Within r2SCAN+rVV10, the band of the symmetric Si-H stretch of SiH2 bonded to Si (one mode per cell) at the reacting site after the step Si2H6(g) → Si2H5* + H* (at the two atoms of one dimer (bare Si and bare Ge)) on clean Si(001)-2×1 (2.4 nm² cell) (remark: the product may have lower forms) is found to have a harmonic wavenumber of 2188 cm-1, an anharmonic wavenumber (Morse estimate) of 2104 cm-1 and a harmonic wavenumber with D in place of H of 1566 cm-1.
Within r2SCAN+rVV10, the band of the bend of NH bonded to Hf and Si (one mode per cell) at the reacting site after the step N-H* + Hf(NEtMe)4 → N-Hf(NEtMe)3* + HNEtMe on α-cristobalite SiO2(101) with 4.9 NH2 per nm² (1.6 nm² cell) (remark: such values missed their lab check in r2SCAN+rVV10; one of several forms of this termination; the product may have lower forms) is found to have a harmonic wavenumber of 1053 cm-1.